N replacing O near the interface of an amorphous SiO$_{2}$ layer on amorphous InGaZnO$_{4}$, 6.5 Å deep in a-InGaZnO$_{4}$, measured from interface 1; DFT (r2SCAN) (remark: one site in one model; one charge is only metastable; the glass itself may hold the carrier; includes a wider rearrangement of the stack; an unsure charge correction; the same calculation in HSE06 missed its lab check); E(+4/+3) − E$_{V}$, with E$_{V}$ of amorphous InGaZnO$_{4}$: 1.67 eV